Calculated properties

HLE16 gives Zn5HgSe3Te3 (P3m1) a median energy of the optical transitions of 5.140 eV.